Computed values

When a film with its surfaces parallel to the (001) planes of Fe2Pt (roughly 11 Å in thickness, outermost Fe sites occupied by Co) is calculated with PBEsol, the density of states within about 0.2 eV of the Fermi energy is 0.910 states/eV per atom, the spin polarization near the Fermi level is -45.50 % and the maximum atom-resolved spin moment is 2.822 Bohr magnetons. When a film with its surfaces parallel to the (101) planes of HfPt2 (~13 Å thick ({301} of the parent tetragonal lattice)) is calculated with r2SCAN, the density of states within about 0.2 eV of the Fermi energy is 0.427 states/eV per atom. When the (10-11) surface of Cr2Pd2C (R-3m) (4.8 Å film) is calculated with PBEsol, the density of states within about 0.2 eV of the Fermi energy is 0.884 states/eV per atom, the spin polarization near the Fermi level is 34.34 % and the maximum atom-resolved spin moment is 1.810 Bohr magnetons. We ran LDA on a (100) slab of tetragonal YCu2Si2 (I4/mmm, #139) (7.9 Å thin film) and found that its density of states within about 0.2 eV of the Fermi energy is 0.469 states/eV per atom.